Relaxed structures from a DFT study of these cases:
- a Ga vacancy with added 2 H near the interface of Al2O3 on GaN(0001)
- a Ga vacancy near the interface of Al2O3 on GaN(0001)

They can include metastable forms and reference structures, such as a clean host or a free molecule. Learned potentials proposed many of the starting structures, and made any amorphous part.

A periodic cell (Al52Ga74H6N75O79, charge +2, net moment 1 μB), relaxed in r2SCAN:
286
Lattice="11.4785 0 0 -0.4415 11.47 0 -0.3313 -0.3754 23.6772" pbc="T T T"
N 7.857 5.51 0.034
N 0.795 10.099 0.045
N 8.737 2.469 0.105
N 2.524 4.015 0.061
N 10.948 4.798 0.135
N 6.961 8.567 0.149
N 6.535 0.184 0.223
N 0.33 1.702 0.186
N 4.748 6.274 0.177
N 3.904 9.371 0.199
N 1.68 7.075 0.252
N 10.038 7.852 0.296
N 9.154 10.917 0.264
Ga 5.158 1.495 0.664
Ga 2.152 2.209 0.689
Ga 7.349 3.754 0.669
Ga 4.305 4.478 0.745
Ga 2.544 10.637 0.747
Ga 8.292 0.746 0.842
Ga 10.469 3.022 0.771
Ga 1.225 5.255 0.793
Ga 9.568 6.022 0.801
Ga 6.554 6.766 0.775
Ga 3.476 7.58 0.821
Ga 0.338 8.368 0.836
Ga 5.668 9.842 0.823
Ga 10.963 11.353 0.793
Ga 8.679 9.111 0.875
N 5.174 1.468 2.65
N 2.096 2.229 2.661
N 10.485 2.999 2.72
N 7.377 3.757 2.665
N 4.293 4.512 2.707
N 1.216 5.287 2.734
N 9.593 6.041 2.748
N 6.517 6.812 2.733
N 2.53 10.643 2.712
N 10.94 11.398 2.74
N 8.27 0.716 2.771
N 3.426 7.581 2.754
N 0.342 8.352 2.771
N 8.707 9.121 2.801
N 5.639 9.878 2.757
Ga 3.42 0.966 3.317
Ga 0.338 1.726 3.342
Ga 5.624 3.24 3.322
Ga 2.534 4.003 3.347
Ga 6.487 0.208 3.355
Ga 8.704 2.513 3.35
Ga 10.928 4.783 3.369
Ga 7.824 5.524 3.356
Ga 4.75 6.295 3.354
Ga 1.664 7.064 3.383
Ga 10.039 7.829 3.372
Ga 6.942 8.594 3.4
Ga 3.864 9.373 3.358
Ga 0.783 10.134 3.392
Ga 9.159 10.912 3.386
N 6.479 0.209 5.31
N 3.403 0.975 5.275
N 0.317 1.731 5.311
N 8.701 2.508 5.309
N 5.616 3.256 5.287
N 2.516 4.021 5.312
N 10.918 4.799 5.327
N 7.822 5.55 5.312
N 4.737 6.322 5.314
N 1.649 7.068 5.332
N 10.035 7.841 5.324
N 6.943 8.619 5.349
N 3.858 9.374 5.311
N 9.153 10.918 5.345
N 0.771 10.128 5.357
Ga 11.373 -0.06 5.941
Ga 8.242 0.724 5.928
Ga 5.156 1.484 5.936
Ga 2.086 2.236 5.935
Ga 10.465 3.017 5.927
Ga 7.372 3.775 5.941
Ga 4.292 4.533 5.913
Ga 6.505 6.828 5.946
Ga 3.408 7.596 5.948
Ga 0.321 8.333 5.95
Ga 2.55 10.662 5.912
Ga 1.2 5.295 5.976
Ga 9.58 6.064 5.956
Ga 8.722 9.119 5.951
Ga 5.613 9.898 5.96
N 2.649 10.702 7.846
N 11.243 0.071 7.922
N 8.187 0.743 7.888
N 5.125 1.507 7.895
N 2.07 2.247 7.905
N 10.429 3.067 7.885
N 7.361 3.785 7.899
N 4.286 4.556 7.864
N 9.551 6.079 7.918
N 6.507 6.853 7.902
N 3.39 7.61 7.917
N 0.284 8.221 7.899
N 8.734 9.127 7.911
N 5.607 9.914 7.929
N 1.183 5.302 7.962
H 0.417 9.198 8.241
H 1.681 10.516 8.19
Ga 0.291 1.886 8.537
Ga 8.681 2.507 8.52
Ga 5.593 3.276 8.501
Ga 2.547 4.034 8.514
Ga 4.738 6.337 8.485
Ga 6.952 8.644 8.517
Ga 8.998 10.925 8.53
Ga 6.431 0.253 8.561
Ga 3.389 0.986 8.574
Ga 10.857 4.829 8.566
Ga 7.803 5.56 8.55
Ga 1.656 7.083 8.601
Ga 10.009 7.823 8.604
Ga 3.844 9.383 8.554
N 0.106 10.794 8.801
N 5.577 3.267 10.442
N 4.752 6.359 10.416
N 6.422 0.291 10.531
N 3.315 0.914 10.55
N 0.306 1.746 10.5
N 8.697 2.48 10.461
N 2.572 4.03 10.475
N 10.84 4.782 10.546
N 7.788 5.551 10.525
N 6.983 8.701 10.463
N 3.784 9.412 10.517
N 9.145 10.917 10.477
Ga -0.017 -0.163 10.611
N 1.652 7.094 10.615
N 10.053 7.803 10.579
Ga 7.347 3.736 11.044
Ga 1.186 5.243 11.009
Ga 5.613 9.945 11.05
Ga 2.067 2.265 11.127
Ga 10.423 2.964 11.131
Ga 4.344 4.593 11.062
Ga 6.494 6.893 11.052
Ga 3.467 7.61 11.121
Ga 8.77 9.16 11.146
Ga 8.24 0.715 11.175
Ga 5.061 1.556 11.193
Ga 9.505 6.03 11.284
Ga 2.54 10.641 11.33
Ga 0.274 8.191 11.421
O 0.72 10.049 11.415
H 8.29 0.625 12.709
O 1.043 5.011 12.838
O 6.632 7.363 12.823
O 1.844 2.485 12.943
O 7.272 3.329 12.861
O 4.774 4.789 12.905
O 3.916 7.523 12.915
O 5.429 9.954 12.886
O 4.61 2.021 12.989
O 9.181 8.987 12.997
O 10.359 2.996 13.062
O 9.077 6.139 13.172
O 2.656 10.803 13.222
O 0.21 7.822 13.311
Al 8.175 7.663 13.658
Al 5.588 3.336 13.76
Al 0.511 3.507 13.751
Al 5.374 8.323 13.823
Al 8.691 2.873 13.885
Al 4.053 6.058 13.914
Al 0.851 6.312 13.994
Al 4.3 10.784 13.965
O 0.208 0.299 14.112
Al 2.967 2.334 14.33
Al 10.533 8.983 14.377
Al 1.324 11.071 14.466
O 8.653 1.294 14.781
O 2.464 6.144 14.75
O -0.254 5.202 14.905
O 7.023 8.551 14.858
O 5.413 0.545 14.998
O 4.129 3.578 15.01
Al 9.356 5.695 14.964
O 4.39 9.381 15.021
Al 10.255 0.469 15.108
O 5.12 6.805 15.071
O 1.397 2.969 15.247
O 6.664 2.951 15.204
O 8.97 3.986 15.172
O 9.654 7.58 15.198
O 0.696 9.568 15.282
O 9.452 10.213 15.315
O 2.873 0.768 15.357
Al 6.98 1.147 15.57
O 7.566 5.905 15.723
Al 7.943 9.613 15.974
Al 6.521 7.274 16.164
Al 7.465 4.172 16.305
O 10.712 1.514 16.513
Al 2.527 6.532 16.473
O 7.068 11.004 16.464
Al 4.462 0.866 16.563
Al 4.331 3.953 16.739
Al -0.074 5.227 16.689
Al 4.154 9.178 16.716
Al 0.894 2.214 16.775
O 0.79 6.752 16.763
O 2.695 8.231 16.818
Al 0.968 8.851 16.925
O 9.773 5.804 17.015
O 7.933 8.264 17.132
O 6.144 1.448 17.202
Al 9.555 7.578 17.175
O 3.789 2.382 17.338
O 5.924 4.485 17.376
O 3.187 5.202 17.403
O 5.356 8.018 17.376
O 0.242 3.724 17.519
O 10.731 8.87 17.467
O 4.008 10.768 17.49
O 8.585 3.724 17.724
Al 9.677 2.349 17.772
Al 7.138 0.32 18.014
O 1.579 1.424 18.209
O 8.657 1.036 18.426
O 1.541 9.78 18.459
Al 9.081 5.246 18.722
O 9.675 7.174 19.043
Al 3.337 2.315 19.069
Al 5.084 7.661 19.093
Al 10.317 9.348 19.14
Al 1.585 -0.066 19.207
Al 5.893 4.62 19.212
O 10.587 2.198 19.316
O 5.956 10.801 19.26
O -0.593 11.049 19.279
Al 0.327 3.483 19.427
O 2.161 3.681 19.427
Al 2.92 5.331 19.398
O 4.643 5.992 19.402
O 1.646 6.638 19.421
O 3.762 8.809 19.43
O 8.718 10.114 19.374
Al 4.142 10.641 19.41
O 10.724 4.947 19.479
Al 9.887 0.513 19.618
O 3.434 0.563 19.615
O 4.836 3.252 19.694
O 7.548 5.151 19.685
Al 1.951 8.437 19.677
Al -0.222 6.668 19.864
O 6.515 8.086 19.947
Al 7.149 9.67 19.869
O 0.111 8.493 20.106
O 1.604 -0.313 21.128
O 9.32 0.664 21.339
O 6.745 2.083 21.323
O 0.509 3.584 21.323
O 3.035 5.163 21.314
O 4.006 10.607 21.349
O 3.396 2.275 21.517
O 5.808 4.782 21.522
O 2.049 8.628 21.486
Al 5.256 2.938 21.57
O 8.967 3.86 21.576
O 10.782 6.318 21.587
O 7.256 9.763 21.634
Al 3.175 0.441 21.688
Al 7.604 5.135 21.659
O 8.024 6.92 21.72
O 4.835 7.637 21.737
O 10.034 9.28 21.745
Al 2.231 3.643 21.845
Al 0.484 9.582 21.789
Al 8.349 2.146 21.902
Al 10.603 4.519 21.941
Al 6.638 8.074 21.896
Al 4.479 5.898 22.002
Al 3.673 8.992 22.031
Al 9.623 7.541 22.15
Al 8.773 10.508 22.118
H -0.025 1.312 22.842
H 6.239 -0.226 22.879
H 1.349 6.731 22.909
N 3.089 0.52 23.649
N 5.256 2.876 23.633

A periodic cell (Al52Ga74H6N75O79, charge +3, net moment 2 μB), relaxed in r2SCAN:
286
Lattice="11.4785 0 0 -0.4415 11.47 0 -0.3313 -0.3754 23.6772" pbc="T T T"
N 7.857 5.509 0.035
N 8.737 2.469 0.105
N 2.525 4.016 0.061
N 10.948 4.798 0.135
N 6.961 8.566 0.149
N 0.796 10.098 0.051
N 6.535 0.183 0.224
N 0.331 1.701 0.191
N 4.748 6.274 0.178
N 3.904 9.369 0.2
N 1.68 7.074 0.253
N 10.038 7.851 0.297
N 9.155 10.917 0.267
Ga 5.158 1.495 0.66
Ga 2.155 2.21 0.682
Ga 7.349 3.753 0.664
Ga 4.306 4.478 0.74
Ga 2.547 10.636 0.743
Ga 8.29 0.746 0.836
Ga 10.468 3.023 0.764
Ga 1.225 5.254 0.789
Ga 9.567 6.021 0.797
Ga 6.553 6.764 0.77
Ga 3.476 7.579 0.818
Ga 0.338 8.366 0.832
Ga 5.668 9.841 0.819
Ga 10.963 11.352 0.79
Ga 8.678 9.108 0.869
N 5.176 1.468 2.652
N 2.1 2.23 2.661
N 10.485 3.001 2.72
N 7.379 3.755 2.666
N 4.296 4.512 2.708
N 1.217 5.286 2.735
N 9.595 6.04 2.749
N 6.518 6.811 2.733
N 2.534 10.643 2.714
N 10.941 11.398 2.75
N 8.268 0.717 2.77
N 3.426 7.581 2.755
N 0.343 8.35 2.773
N 8.707 9.117 2.8
N 5.64 9.877 2.758
Ga 6.486 0.207 3.35
Ga 3.423 0.967 3.311
Ga 0.342 1.736 3.322
Ga 8.704 2.513 3.345
Ga 5.626 3.24 3.317
Ga 2.538 4.006 3.341
Ga 7.825 5.523 3.35
Ga 4.752 6.294 3.347
Ga 10.929 4.784 3.365
Ga 1.666 7.062 3.378
Ga 10.04 7.826 3.366
Ga 6.941 8.59 3.393
Ga 3.866 9.371 3.352
Ga 0.79 10.129 3.376
Ga 9.15 10.908 3.365
N 6.483 0.208 5.311
N 3.406 0.975 5.277
N 0.324 1.741 5.309
N 8.706 2.505 5.312
N 5.62 3.255 5.287
N 2.519 4.022 5.311
N 10.922 4.797 5.329
N 7.825 5.548 5.312
N 4.738 6.323 5.312
N 1.649 7.071 5.335
N 10.038 7.839 5.326
N 6.944 8.617 5.348
N 3.858 9.375 5.312
N 9.146 10.913 5.343
N 0.77 10.132 5.363
Ga 11.362 -0.047 5.825
Ga 8.241 0.727 5.923
Ga 5.161 1.485 5.929
Ga 2.098 2.241 5.927
Ga 10.464 3.021 5.924
Ga 7.374 3.774 5.937
Ga 4.297 4.534 5.907
Ga 6.507 6.823 5.939
Ga 3.412 7.595 5.944
Ga 0.32 8.33 5.943
Ga 8.72 9.108 5.943
Ga 2.556 10.664 5.903
Ga 1.203 5.295 5.971
Ga 9.581 6.061 5.95
Ga 5.615 9.896 5.953
N 11.244 0.073 7.915
N 8.2 0.737 7.893
N 5.131 1.503 7.892
N 2.087 2.25 7.904
N 10.438 3.056 7.892
N 7.371 3.779 7.899
N 4.295 4.555 7.861
N 9.557 6.073 7.917
N 6.512 6.845 7.898
N 3.394 7.608 7.916
N 0.287 8.216 7.907
N 8.735 9.111 7.91
N 5.614 9.912 7.926
N 2.657 10.701 7.852
N 1.186 5.299 7.962
H 1.721 10.482 8.197
H 0.442 9.162 8.263
Ga 8.684 2.505 8.529
Ga 5.601 3.275 8.499
Ga 2.563 4.046 8.517
Ga 4.744 6.334 8.485
Ga 6.944 8.628 8.517
Ga 6.429 0.25 8.562
Ga 3.402 0.992 8.582
Ga 0.333 1.951 8.56
Ga 10.861 4.832 8.57
Ga 7.806 5.555 8.552
Ga 1.67 7.072 8.606
Ga 10.006 7.809 8.614
Ga 3.861 9.372 8.556
Ga 8.939 10.883 8.551
N 0.028 10.883 8.764
N 5.581 3.268 10.437
N 4.756 6.361 10.415
N 6.426 0.289 10.529
N 3.318 0.921 10.549
N 0.314 1.746 10.511
N 8.703 2.476 10.467
N 2.576 4.035 10.476
N 10.845 4.782 10.547
N 7.793 5.55 10.525
N 6.985 8.702 10.46
N 3.787 9.413 10.514
N 9.152 10.909 10.483
N 1.654 7.1 10.613
N 10.053 7.798 10.582
Ga -0.064 -0.111 10.763
Ga 7.347 3.738 11.047
Ga 1.191 5.249 11.016
Ga 4.352 4.595 11.067
Ga 6.497 6.89 11.062
Ga 3.472 7.61 11.125
Ga 5.614 9.943 11.058
Ga 8.226 0.722 11.188
Ga 5.07 1.56 11.196
Ga 2.089 2.278 11.151
Ga 10.417 2.979 11.151
Ga 8.763 9.142 11.162
Ga 9.505 6.025 11.297
O 0.712 10.065 11.339
Ga 2.552 10.648 11.325
Ga 0.271 8.186 11.423
H 8.305 0.593 12.714
O 1.042 5.031 12.838
O 6.644 7.372 12.825
O 7.27 3.319 12.855
O 4.778 4.789 12.906
O 3.925 7.525 12.913
O 5.425 9.96 12.888
O 4.609 2.02 12.977
O 1.831 2.5 12.953
O 9.182 8.991 12.999
O 10.356 3 13.069
O 9.083 6.136 13.175
O 2.643 10.792 13.211
O 0.219 7.841 13.308
Al 8.184 7.662 13.677
Al 5.583 3.33 13.763
Al 0.498 3.542 13.773
Al 5.38 8.327 13.832
Al 8.678 2.874 13.898
Al 4.059 6.061 13.915
O 0.181 0.246 14.045
Al 0.856 6.329 14.005
Al 4.289 10.784 13.969
Al 2.948 2.34 14.348
Al 10.532 8.997 14.39
Al 1.313 11.065 14.46
O 2.471 6.147 14.748
O 8.648 1.285 14.77
O -0.245 5.189 14.899
O 7.023 8.554 14.862
O 5.399 0.552 14.997
O 4.13 3.571 15.01
Al 9.357 5.693 14.976
O 4.385 9.383 15.022
Al 10.251 0.463 15.092
O 5.126 6.808 15.069
O 6.675 2.948 15.195
O 8.975 3.984 15.178
O 9.652 7.581 15.19
O 2.852 0.764 15.347
O 1.392 2.971 15.254
O 0.691 9.574 15.29
O 9.446 10.213 15.325
Al 6.974 1.141 15.57
O 7.567 5.904 15.718
Al 7.937 9.614 15.986
Al 6.522 7.272 16.17
Al 7.464 4.171 16.31
O 10.722 1.507 16.493
Al 2.531 6.534 16.473
O 7.055 11.004 16.463
Al 4.461 0.865 16.57
Al 4.328 3.951 16.741
Al -0.069 5.223 16.689
O 0.79 6.752 16.741
Al 4.153 9.179 16.72
Al 0.897 2.212 16.783
O 2.694 8.233 16.82
Al 0.969 8.852 16.931
O 9.778 5.802 17.003
O 7.933 8.258 17.134
O 6.141 1.453 17.2
Al 9.554 7.573 17.184
O 3.781 2.38 17.334
O 5.923 4.483 17.372
O 3.184 5.199 17.4
O 5.354 8.018 17.377
O 0.235 3.718 17.519
O 10.731 8.864 17.469
O 4.006 10.77 17.492
O 8.588 3.722 17.723
Al 9.684 2.347 17.762
Al 7.136 0.326 18.016
O 1.581 1.425 18.215
O 8.662 1.032 18.412
O 1.539 9.779 18.463
Al 9.082 5.242 18.724
O 9.67 7.157 19.039
Al 3.333 2.314 19.069
Al 5.082 7.661 19.096
Al 10.322 9.357 19.138
Al 1.586 -0.066 19.212
Al 5.891 4.619 19.211
O 10.586 2.196 19.31
O 5.956 10.804 19.261
O -0.591 11.054 19.278
Al 0.326 3.479 19.431
O 2.159 3.682 19.428
Al 2.918 5.332 19.399
O 4.641 5.991 19.401
O 1.642 6.638 19.414
O 3.76 8.809 19.433
O 8.72 10.113 19.375
Al 4.144 10.641 19.415
O 10.725 4.942 19.481
Al 9.885 0.515 19.616
O 3.433 0.563 19.619
O 4.834 3.25 19.69
O 7.546 5.148 19.685
Al 1.949 8.435 19.678
Al -0.224 6.665 19.864
O 6.514 8.088 19.947
Al 7.149 9.672 19.87
O 0.105 8.491 20.106
O 1.603 -0.314 21.132
O 9.319 0.664 21.338
O 6.742 2.08 21.323
O 0.507 3.577 21.326
O 3.031 5.165 21.315
O 4.007 10.606 21.352
O 3.397 2.275 21.52
O 5.806 4.779 21.522
O 2.045 8.626 21.488
Al 5.255 2.937 21.565
O 8.966 3.86 21.577
O 10.782 6.316 21.588
O 7.257 9.763 21.637
Al 3.176 0.441 21.687
Al 7.603 5.134 21.653
O 8.024 6.918 21.721
O 4.835 7.636 21.738
Al 2.23 3.643 21.843
O 10.036 9.281 21.753
Al 0.482 9.581 21.79
Al 8.348 2.146 21.898
Al 10.602 4.518 21.938
Al 6.637 8.074 21.893
Al 4.478 5.897 21.999
Al 3.671 8.99 22.029
Al 9.623 7.54 22.149
Al 8.774 10.509 22.118
H -0.025 1.309 22.846
H 6.238 -0.227 22.88
H 1.349 6.73 22.91
N 5.257 2.875 23.635
N 3.09 0.519 23.651

A periodic cell (Al52Ga74H6N75O79, charge -1), relaxed in r2SCAN:
286
Lattice="11.4785 0 0 -0.4415 11.47 0 -0.3313 -0.3754 23.6772" pbc="T T T"
N 7.852 5.509 0.037
N 0.786 10.097 0.023
N 8.731 2.464 0.099
N 2.523 4.015 0.089
N 10.943 4.803 0.084
N 6.954 8.56 0.142
N 6.532 0.182 0.222
N 0.329 1.699 0.175
N 4.741 6.274 0.162
N 1.678 7.074 0.245
N 3.899 9.374 0.185
N 10.035 7.844 0.29
N 9.142 10.891 0.284
Ga 5.153 1.495 0.667
Ga 2.151 2.202 0.695
Ga 10.468 3.03 0.743
Ga 7.35 3.748 0.666
Ga 2.535 10.637 0.736
Ga 8.293 0.744 0.844
Ga 4.308 4.48 0.753
Ga 1.206 5.253 0.783
Ga 9.572 6.01 0.788
Ga 6.548 6.758 0.769
Ga 3.474 7.58 0.811
Ga 0.334 8.368 0.824
Ga 5.664 9.839 0.819
Ga 10.957 11.349 0.783
Ga 8.674 9.088 0.883
N 5.182 1.46 2.656
N 2.108 2.22 2.66
N 10.495 2.992 2.699
N 7.391 3.744 2.669
N 4.302 4.508 2.714
N 1.219 5.28 2.73
N 9.606 6.028 2.741
N 6.522 6.804 2.729
N 3.43 7.579 2.748
N 2.534 10.641 2.7
N 10.946 11.393 2.723
N 8.28 0.71 2.768
N 0.346 8.349 2.759
N 8.713 9.104 2.8
N 5.643 9.873 2.755
Ga 3.427 0.958 3.331
Ga 0.346 1.718 3.347
Ga 5.636 3.232 3.33
Ga 6.504 0.204 3.366
Ga 8.725 2.5 3.365
Ga 2.539 3.995 3.353
Ga 10.935 4.763 3.379
Ga 7.835 5.514 3.354
Ga 4.755 6.291 3.358
Ga 1.664 7.06 3.384
Ga 10.049 7.817 3.379
Ga 6.949 8.586 3.404
Ga 3.863 9.374 3.362
Ga 0.785 10.134 3.393
Ga 9.173 10.9 3.39
N 6.511 0.203 5.314
N 3.423 0.966 5.288
N 0.348 1.723 5.289
N 8.739 2.486 5.321
N 5.639 3.246 5.292
N 2.535 4.009 5.313
N 10.937 4.769 5.332
N 7.842 5.535 5.306
N 4.75 6.313 5.311
N 1.655 7.065 5.332
N 10.053 7.826 5.325
N 6.957 8.608 5.344
N 3.861 9.379 5.312
N 0.778 10.132 5.332
N 9.173 10.896 5.322
Ga 5.183 1.47 5.949
Ga 7.407 3.753 5.948
Ga 4.309 4.521 5.926
Ga 6.525 6.816 5.947
Ga 3.42 7.593 5.948
Ga 2.534 10.659 5.935
Ga 11.377 -0.051 6.023
Ga 8.291 0.693 5.968
Ga 2.093 2.223 5.967
Ga 10.512 2.977 5.982
Ga 1.217 5.283 5.984
Ga 9.606 6.043 5.959
Ga 0.333 8.355 5.958
Ga 8.743 9.117 5.97
Ga 5.627 9.892 5.959
N -0.114 -0.029 7.894
N 8.272 0.684 7.917
N 5.177 1.485 7.901
N 2.095 2.234 7.928
N 10.518 2.993 7.938
N 7.41 3.76 7.898
N 4.308 4.538 7.874
N 9.595 6.038 7.906
N 6.534 6.84 7.89
N 3.415 7.603 7.898
N 0.306 8.254 7.907
N 8.756 9.112 7.916
N 5.617 9.905 7.907
N 2.617 10.703 7.88
N 1.213 5.292 7.957
H 1.674 10.531 8.242
H 0.427 9.194 8.299
Ga 8.746 2.462 8.524
Ga 5.637 3.265 8.503
Ga 2.559 4.006 8.539
Ga 7.836 5.548 8.545
Ga 4.763 6.33 8.484
Ga 6.977 8.649 8.509
Ga 6.51 0.225 8.558
Ga 3.426 1.001 8.593
Ga 0.34 1.637 8.604
Ga 10.898 4.772 8.578
Ga 1.68 7.078 8.596
Ga 10.021 7.798 8.594
Ga 3.859 9.379 8.558
Ga 9.257 10.909 8.561
N 5.633 3.279 10.444
N 4.781 6.351 10.407
N 6.994 8.69 10.441
N 6.476 0.27 10.522
N 8.739 2.472 10.467
N 2.601 3.998 10.509
N 7.813 5.555 10.504
N 10.067 7.771 10.538
N 3.861 9.398 10.489
N 9.218 10.915 10.518
N 3.395 0.96 10.555
N 0.344 1.661 10.62
N 10.872 4.77 10.555
N 1.698 7.04 10.565
N 0.82 10.016 10.652
Ga 7.41 3.745 11.03
Ga 1.217 5.239 11.01
Ga 5.137 1.546 11.137
Ga 10.478 2.946 11.122
Ga 4.375 4.595 11.064
Ga 6.518 6.894 11.059
Ga 3.481 7.612 11.092
Ga 8.786 9.142 11.078
Ga 5.635 9.931 11.065
Ga 8.296 0.685 11.166
Ga 2.089 2.241 11.185
Ga 0.354 8.303 11.236
Ga 2.496 10.614 11.194
Ga 9.532 6.049 11.277
Ga -0.468 11.254 11.251
H 8.279 0.664 12.701
O 1.145 5.035 12.845
O 6.601 7.396 12.824
O 7.354 3.415 12.87
O 4.792 4.836 12.911
O 3.868 7.511 12.896
O 9.075 9.011 12.914
O 5.359 9.948 12.89
O 4.753 2.093 12.957
O 1.892 2.471 13.11
O 10.42 3.02 13.057
O 8.996 6.155 13.116
O -0.273 10.813 13.141
O 2.609 10.93 13.106
O 0.222 7.917 13.172
Al 5.707 3.45 13.747
Al 8.161 7.707 13.658
Al 0.537 3.584 13.788
Al 5.323 8.331 13.811
Al 8.773 2.913 13.882
Al 3.986 6.079 13.936
Al 0.825 6.426 13.903
Al 10.584 9.273 14.032
Al 4.19 10.776 13.956
Al 3.341 2.213 14.109
Al 1.136 11.239 14.31
O 8.675 1.335 14.737
O -0.375 5.444 14.746
O 2.397 6.224 14.784
O 5.522 0.47 14.944
Al 9.324 5.766 14.912
O 6.966 8.608 14.867
O 4.147 3.598 14.972
O 5.099 6.831 15.046
O 4.245 9.351 14.995
O 9.568 7.656 15.104
O 3.067 0.817 15.2
O 0.435 0.884 15.183
O 6.687 2.977 15.214
O 9.025 4.015 15.193
O 9.471 10.251 15.232
O 0.76 9.729 15.251
Al 10.167 0.508 15.358
O 0.862 3.432 15.53
Al 7.032 1.147 15.554
O 7.515 5.907 15.655
Al 7.998 9.603 15.951
Al 6.507 7.296 16.132
Al 7.496 4.2 16.313
Al 4.484 0.837 16.485
Al -0.123 4.809 16.455
O 7.249 11.064 16.526
Al 2.343 6.417 16.552
Al 0.55 1.997 16.67
Al 4.348 3.939 16.711
Al 4.022 9.099 16.683
O 10.296 1.347 16.89
O 2.506 8.167 16.87
Al 0.986 9.194 16.896
O 9.738 5.763 16.957
O 0.739 6.191 17.041
Al 9.636 7.544 17.018
O 7.977 8.241 17.106
O 6.142 1.407 17.16
O 3.823 2.357 17.29
O 5.305 8.017 17.347
O 5.927 4.494 17.361
O 3.273 5.195 17.422
O 10.803 8.845 17.417
O 3.945 10.732 17.426
O -0.221 3.475 17.674
O 8.481 3.768 17.801
Al 7.154 0.353 18.048
O 1.491 1.403 18.122
Al 9.606 2.449 18.068
O 1.566 9.889 18.486
Al 9.078 5.32 18.68
O 8.479 1.17 18.77
Al 3.275 2.325 18.961
O 9.719 7.203 18.995
Al 5.062 7.661 19.067
Al 10.259 9.265 19.095
Al 1.503 -0.005 19.218
Al 5.89 4.629 19.181
O 5.89 10.783 19.217
O 2.1 3.673 19.343
O 8.667 10.089 19.338
Al 4.072 10.653 19.336
O -0.648 10.987 19.297
Al 2.921 5.302 19.369
O 4.645 6.001 19.438
O 3.738 8.809 19.398
Al 0.269 3.433 19.456
O 1.688 6.641 19.494
O 3.387 0.611 19.596
O 10.544 2.132 19.609
O 10.645 4.92 19.617
Al 1.936 8.446 19.645
Al 9.835 0.458 19.687
O 4.789 3.278 19.672
O 7.528 5.209 19.694
Al -0.183 6.65 19.81
O 6.486 8.086 19.935
Al 7.093 9.681 19.853
O 0.115 8.504 20.069
O 1.563 -0.263 21.135
O 6.709 2.074 21.343
O 0.54 3.598 21.348
O 3.041 5.121 21.305
O 3.971 10.622 21.311
O 9.28 0.6 21.418
Al 5.227 2.945 21.548
O 5.801 4.771 21.538
O 2.035 8.671 21.464
O 3.397 2.286 21.555
O 8.932 3.855 21.587
Al 7.593 5.133 21.636
O 10.818 6.364 21.581
O 7.219 9.754 21.625
Al 3.16 0.461 21.666
O 8.021 6.923 21.72
O 4.816 7.646 21.738
O 10.014 9.268 21.734
Al 0.461 9.598 21.75
Al 10.591 4.544 21.845
Al 8.332 2.126 21.883
Al 2.233 3.639 21.885
Al 6.622 8.064 21.881
Al 4.47 5.895 21.973
Al 3.658 9.011 22.011
Al 9.628 7.534 22.141
Al 8.74 10.465 22.148
H -0.017 1.307 22.83
H 6.236 -0.22 22.878
H 1.334 6.727 22.902
N 3.087 0.517 23.643
N 5.252 2.876 23.649
